Computed values

DFT (r2SCAN) gives an O atom (bonded to 2 Ga and 1 Zn; to 1 In, 2 Ga and 1 Zn without the defect; 3.34 Å from the defect) at interstitial H (charge +1; as a hydroxyl; nearest metals Ga at 2.4 Å, Ga at 2.4 Å, In at 2.9 Å, In at 3.1 Å and Ga at 3.1 Å) in amorphous In-Ga-Zn oxide (In:Ga:Zn = 2:2:1) (remark: such values missed their lab check; a learned potential made the glass) a C_Q(¹⁷O) of 4.47 MHz and an asymmetry parameter η of the electric field gradient tensor of 0.44.
HSE06 on r2SCAN geometries gives a Ga atom (bonded to 4 O; 3.69 Å from the defect) at an O vacancy (charge +2; the missing O was bonded to 2 Ga and 1 Zn; nearest metals Ga at 1.8 Å, Zn at 2.0 Å, Ga at 2.1 Å, Ga at 3.3 Å and Ga at 3.7 Å) in a-InGaZnO4 at a low density of 5.53 g/cm³ (remark: such values missed their lab check; a learned potential made the glass) a ⁷¹Ga quadrupole coupling constant (C_Q) of 27.3 MHz.
r2SCAN + spin-orbit coupling + Boltzmann transport with a constant mean free path gives tetragonal pentamolybdenum trisilicide (r2SCAN lattice parameters and atomic positions) (remark: the same calculation in r2SCAN missed its lab check) an apparent Hall density at T = 295 K based on the magnitude of the average RH of 4.06 ×10²² cm⁻³ and a μH/λ at 295 K (mean free path λ in nm) of 0.950 cm² V⁻¹ s⁻¹.
ωB97M-V without VV10//ωB97X-D3(BJ) gives gaseous Ru(acac)2 (name: bis(acetylacetonato)ruthenium) a permanent dipole moment of 0.00 D.
rev-vdW-DF2 gives CH3C adlayer on the Ir(111) surface (1.03 nm² surface supercell) an E_f per adsorbate at 7.8 nm⁻² (average, referenced to CH4(g) and H2(g)) of 0.94 eV and an E_f per adsorbate at 9.7 nm⁻² (average, referenced to CH4(g) and H2(g)) of 1.28 eV.
rev-vdW-DF2 predicts that CN/PtSi(011), Si-terminated (axes b < a < c) (1.58 nm² surface supercell) (remark: the surface itself rearranges) has a work function Φ at 5.7 nm⁻² of 7.70 eV, a mean atoms-in-molecules (Bader) net charge per adsorbate at 5.7 per square nanometre of -0.77 e, a work function Φ at 6.3 nm⁻² of 7.91 eV and a mean atoms-in-molecules (Bader) net charge per adsorbate at 6.3 per square nanometre of -0.72 e.
transition-state theory with Eckart tunneling on ωB97M-V//ωB97X-D3(BJ) predicts that Nb(N(CH3)2)5 + SiH4 → Nb(N(CH3)2)4(SiH3) + HN(CH3)2 (silylation, gas phase) (remark: not checked against measurements) has a common logarithm of the limiting high-pressure reaction probability per collision at 100 °C of -22.3, a common logarithm of the limiting high-pressure reaction probability per collision at 200 °C of -18.6, a common logarithm of the limiting high-pressure reaction probability per collision at 300 °C of -16.2 and a common logarithm of the limiting high-pressure reaction probability per collision at 400 °C of -14.4.
PBEsol on HSE06 geometries gives interstitial C (charge +2; 1.0 Å into the amorphous SiO2 from the interface at the C face (000-1) of 4H-SiC; nearest its centre are C at 0.0 Å, O at 1.3 Å and C at 1.4 Å) in a stack of SiO2 on the {0001} faces of 4H-SiC (structural model 3) (remark: atoms' shifts narrowly missed their lab check; one small model of the interface; atoms move off their sites; a lower structure may be missing) a defect-induced initial-state Si 2p binding-energy shift averaged over 2 atoms 3.0 Å from the defect center of 1.15 eV, a defect-induced initial-state O 1s binding-energy shift for one atom 3.0 Å from the defect center (lower-valued of 2 site types at that distance) of 1.13 eV, a change in O 1s binding energy on introducing the defect (initial-state model, single atom, higher in value of 2 kinds of site 3.0 Å from the defect centre) of 1.62 eV, a defect-induced initial-state C 1s binding-energy shift averaged over 2 atoms 3.3 Å from the defect center of 0.75 eV, a defect-induced initial-state O 1s CLS of a single atom at 3.3 Å from the centre of the defect of 3.55 eV and a defect-induced initial-state O 1s CLS of a single atom at 3.4 Å from the centre of the defect of 0.88 eV.
rev-vdW-DF2//r2SCAN+rVV10 predicts that the reaction O-H* + SnBr4 → O-SnBr3* + HBr (first ligand exchange) on β-Ga2O3(010), hydroxylated, terminal OH 5.8 nm⁻², bridging OH 5.8 nm⁻² (surface cell area 1.37 nm²) (remark: r2SCAN+rVV10 missed its lab check on barriers; a higher saddle may lie on the way; a lower path may exist) has an activation barrier from the adsorbed state of 1.36 eV, an apparent activation energy (TS relative to the separated reactants) of 0.07 eV, a ΔE‡_rev (referenced to an intermediate) of 1.15 eV and an overall energy barrier including desorption (largest rise from any state to a later one) of 1.45 eV.
r2SCAN on HSE06 geometries predicts that a vacancy on the Ge sublattice in tetragonal germanium(IV) oxide (charge -2, spin 1, about Ci symmetry, nucleus: Ge with 6 O at 1.87 to 1.94 Å, 3.27 Å from the atom with the most spin, mean of 2 alike) has a nuclear quadrupole coupling constant CQ of ⁷³Ge of 16.3 MHz and a local spin population from Voronoi analysis of -0.001 electrons.
r2SCAN+rVV10 predicts that a free-standing (010) slab of antipolar orthorhombic (Pbca) Hf0.5Zr0.5O2 with 5 cation layers (indexed with a = 10.0 Å, b = 5.2 Å, c = 5.1 Å, alternating Hf/Zr layers, no adsorbates) (remark: the same calculation in HSE06 missed its lab check; the k-mesh can miss a band edge) has an IE from the bulk valence band edge (higher-E_vac face) of 9.09 eV and an ionisation energy from the bulk band edge (face with the lower vacuum level) of 8.21 eV.
RPBE on r2SCAN geometries gives a Si interstitial defect in tantalum(IV) carbide (Fm-3m, cubic) (remark: not checked against measurements) a dissolution energy of Si, referenced to bulk Si of 7.25 eV.
hybrid DFT (HSE06) gives the F-for-O substitution in amorphous Ga-Zn oxide with 1 Ga to every 5 Zn (where the host O had one 1.82 Å bond to Ga and three bonds to Zn of 1.94, 2.07 and 2.11 Å) (remark: a learned potential made the glass; not checked against measurements; one site in one model) an energy of the oxygen vacancy filling reaction with half a molecule of F2 (defect charge 0 unfilled and +1 filled, Fermi level at the conduction band minimum, negative if favoured) of -3.80 eV and an energy of the oxygen vacancy filling reaction with half a molecule of F2 (defect charge +2 unfilled and +1 filled, Fermi level at the conduction band minimum, negative if favoured) of -4.68 eV.
PBE0-D3(BJ)//ωB97X-D3(BJ) predicts that the gas-phase dissociative ionization e⁻ + Zr(NMe2)2(OH)2 → Zr(NMe2)(OH)2⁺ + NMe2 + 2 e⁻ (remark: not checked against measurements) has a thermochemical reaction threshold ΔE(0 K) of 9.39 eV.
harmonic transition-state theory on rev-vdW-DF2 gives SiBr2CH3(ads) → CH3(ads) + SiBr2(ads) on Si-terminated t-MoSi2(112) (remark: this method missed its lab check on barriers) a log10 kf(200 °C) in s⁻¹ of -4.5, a log10 kf(300 °C) in s⁻¹ of -1.4, a log10 kf(400 °C) in s⁻¹ of 0.7 and a log10 of the backward rate constant in site⁻¹ s⁻¹ at 300 °C and unit coverages of -3.2.
rev-vdW-DF2 predicts that an adatom of F on free-standing monolayer SnS (puckered) (remark: one charge is never the lowest in HSE06 (negative U); such values missed their lab check) has a (0/+) level relative to the valence band maximum of 0.55 eV, a (0/+) level's depth below the conduction band minimum of 0.96 eV, a CTL (+1/0) w.r.t. vacuum of -4.24 eV, a (-/0) level relative to the valence band maximum of 0.41 eV, a (-/0) level's depth below the conduction band minimum of 1.09 eV and a CTL (0/-1) w.r.t. vacuum of -4.38 eV.